Within DFT (r2SCAN), the (110) surface of CaSc₂Pt₃ intermetallic [P4/mmm, no. 123] (9.2 Å film) (remark: doubtful) is found to have an electronic density of states near the Fermi level (within about 0.2 eV) of 0.493 states/eV per atom.

The (112̄0) surface of HfTiNbN₃ (hafnium titanium niobium nitride) [P3m1, no. 156] (9.3 Å film) was studied in MS0, where its electronic density of states near the Fermi level (within about 0.2 eV) equals 0.444 states/eV per atom.

A (100) film of MgNi2Si2 (about 11 Å thick (on the ordered crystal's own axes), with In for the outermost Mg) was studied in mBEEF, where its electronic density of states near the Fermi level (within about 0.2 eV) equals 0.413 states/eV per atom.

Within r2SCAN+SOC, the (110) surface of ordered Hf₀.₂Zr₀.₈C [I4/mmm, no. 139] (4.7 Å film) is found to have an electronic density of states near the Fermi level (within about 0.2 eV) of 0.082 states/eV per atom.

The (101̄0) surface of In₃Sb₂ (indium antimonide) [P3̄m1, no. 164] (8.5 Å film) was studied in DFT (PBEsol), where its electronic density of states near the Fermi level (within about 0.2 eV) equals 0.436 states/eV per atom.

Within DFT (PBEsol), the (10-10) surface of SrAgCu2Sb2 [P-3m1] (11.4 Å film) is found to have an electronic density of states near the Fermi level (within about 0.2 eV) of 0.488 states/eV per atom.

A sheet of HfTa₂Se₆ (hafnium tantalum selenide) [C2/m, no. 12] (2 layers) was studied in HISS, where its electronic density of states near the Fermi level (within about 0.2 eV) equals 0.400 states/eV per atom.

The (100) surface of Ag₃Cu₄ intermetallic [I4/mmm, no. 139] (7.1 Å film) was studied in hybrid DFT (HSE06), where its electronic density of states near the Fermi level (within about 0.2 eV) equals 0.240 states/eV per atom.

BaScP (barium scandium phosphide) [P4/nmm, no. 129] was studied in TASK, where its electronic density of states near the Fermi level (within about 0.2 eV) equals 0.546 states/eV per atom.

The (110) surface of L21 MnCo₂Al (4.0 Å film) was studied in BEEF-vdW, where its electronic density of states near the Fermi level (within about 0.2 eV) equals 1.271 states/eV per atom, its spin polarization near EF equals 3.27 % and its highest spin magnetic moment among all atomic sites equals 2.792 μB.

The (112̄0) surface of LaPd₂Ga intermetallic [R3̄m, no. 166] (8.8 Å film) was studied in rev-vdW-DF2, where its electronic density of states near the Fermi level (within about 0.2 eV) equals 0.641 states/eV per atom.

The (010) surface of ZrWMoN2 [Cc] (10.4 Å film) was studied in DFT (PBEsol), where its electronic density of states near the Fermi level (within about 0.2 eV) equals 0.470 states/eV per atom.

The (10-11) surface of Mo6Ni7 [R-3m] (4.0 Å film) was studied in DFT (PBEsol), where its electronic density of states near the Fermi level (within about 0.2 eV) equals 1.220 states/eV per atom.

Within DFT (r2SCAN), elemental manganese [Pm3̄n, no. 223] is found to have an electronic density of states near the Fermi level (within about 0.2 eV) of 1.638 states/eV per atom.

A (001) film of Sc₂NiAl₄Si₂ (scandium nickel aluminum silicide) (about 9 Å thick (on the ordered crystal's own axes), with Mg for the outermost Sc) was studied in TM (remark: doubtful), where its electronic density of states near the Fermi level (within about 0.2 eV) equals 0.279 states/eV per atom.

A (100) film of LuFe4Ge2 (about 10 Å thick, with Sn for the outermost Ge) was studied in hybrid DFT (HSE06), where its electronic density of states near the Fermi level (within about 0.2 eV) equals 0.452 states/eV per atom, its spin polarization near EF equals -25.55 % and its highest spin magnetic moment among all atomic sites equals 3.060 μB.